Calculated properties

Au3 Ba2 Sn1 Zn4 [P-4m2, #115] was studied in BEEF-vdW, where its electronic DOS in a window of about ±0.4 eV centered on the Fermi energy equals 0.499 states/eV per atom.
Germanium on the gallium site (GeGa) in Ga1 Ni2 O4 [I41/amd, #141] (site fraction 1/4) was studied in r2SCAN, where its electronic DOS in a window of about ±0.4 eV centered on the Fermi energy equals 0.364 states/eV per atom, its spin polarization near the Fermi level equals 87.22 %, its net spin magnetic moment per cell equals 13 μB and its largest on-site spin moment equals 1.446 μB.
Within MS-PBEl, tin on the gallium site (SnGa) in Al1 Fe5 Ga2 [I4/mmm, #139] (with 25% tin) is found to have an electronic DOS in a window of about ±0.4 eV centered on the Fermi energy of 0.854 states/eV per atom, a spin polarization near the Fermi level of -34.67 %, a net spin magnetic moment per cell of 18.85 μB and a largest on-site spin moment of 2.531 μB.
Within HSE06, O substituting for C in Zr3AlC2 MAX phase [P63/mmc] (25% O) is found to have an electronic DOS in a window of about ±0.4 eV centered on the Fermi energy of 0.279 states/eV per atom.
Germanium on the copper site (GeCu) in Ba2 Cu1 O3 [Immm, #71] (site fraction 1/5) was studied in r2SCAN, where its electronic DOS in a window of about ±0.4 eV centered on the Fermi energy equals 0.116 states/eV per atom.
Within r2SCAN+SOC, a neutral native palladium interstitial (Pd_{i}) in La2 Pd6 Sn1 [P-3, #147] (27 atoms per supercell) (remark: doubtful: the average over energy may be far from the value at the Fermi level itself, and can even change the other way) is found to have an electronic DOS in a window of about ±0.4 eV centered on the Fermi energy of 0.463 states/eV per atom.
Within HSE12s, a neutral missing selenium atom (VSe) (next to 4 Ni) in Au1 Ni5 Se8 [F-43m, #216] (28 atoms per supercell) is found to have an electronic DOS in a window of about ±0.4 eV centered on the Fermi energy of 0.363 states/eV per atom.
Within r2SCAN, cadmium on the indium site (CdIn) in Bi1 In1 Mg2 [Pmmn, #59] (site fraction 1/8) is found to have an electronic DOS in a window of about ±0.4 eV centered on the Fermi energy of 0.420 states/eV per atom.